DFT results

With PET-OMAD-S (machine-learned potential), we obtain for indium monobismuthide (InBi) [No. 59] (-1% biaxial strain in the (001) plane) a lowest Γ-point phonon frequency excluding acoustic modes (imaginary reported as negative) of 16.73 1/cm.
With MACE-MPA-0 (machine-learned potential), we obtain for HfO₈Sn₂Ti [No. 2] a lowest Γ-point phonon frequency excluding acoustic modes (imaginary reported as negative) of 77.74 1/cm.
With PBE, we obtain for CdSeTeZn [No. 156] a lowest Γ-point phonon frequency excluding acoustic modes (imaginary reported as negative) of 38.00 1/cm.
With PET-OMat-S (machine-learned potential), we obtain for C₂SiTaZr₂ [No. 156] a lowest Γ-point phonon frequency excluding acoustic modes (imaginary reported as negative) of 56.34 1/cm.
Calculations on Ti2TaNbRu4 [P4/mmm] with PET-OMat-S (machine-learned potential) yield a lowest Γ-point phonon frequency excluding acoustic modes (imaginary reported as negative) of 116.2 1/cm.
Calculations on ordered Ge₀.₅Si₀.₅O₂ [No. 20] (-0.5% biaxial strain in the (010) plane) with MACE-MPA-0 (machine-learned potential) yield a lowest Γ-point phonon frequency excluding acoustic modes (imaginary reported as negative) of 50.51 1/cm.
With LDA, we obtain for NaCl-type yttrium monoselenide (+2.4% biaxial strain in the (001) plane, other dimensions held) a lowest Γ-point phonon frequency excluding acoustic modes (imaginary reported as negative) of 191.3 1/cm.
With SevenNet-0 (machine-learned potential), we obtain for C₈PbSi₇ [No. 156] a lowest Γ-point phonon frequency excluding acoustic modes (imaginary reported as negative) of 57.96 1/cm.
Calculations on MoSe₃TeW [No. 156] (-0.8% biaxial strain in the (0001) plane) with rev-vdW-DF2 yield a lowest Γ-point phonon frequency excluding acoustic modes (imaginary reported as negative) of 25.02 1/cm.
Calculations on AsGaInP [No. 160] (-0.5% biaxial strain in the (0001) plane) with PBEsol yield a lowest Γ-point phonon frequency excluding acoustic modes (imaginary reported as negative) of 52.29 1/cm.
With PET-OMat-S (machine-learned potential), we obtain for ClNPt₂ [No. 115] (-0.8% biaxial strain in the (001) plane) a lowest Γ-point phonon frequency excluding acoustic modes (imaginary reported as negative) of 99.71 1/cm.
With PBE, we obtain for byströmite (magnesium antimonate) (+1.5% biaxial strain in the (001) plane) a lowest Γ-point phonon frequency excluding acoustic modes (imaginary reported as negative) of 105.6 1/cm.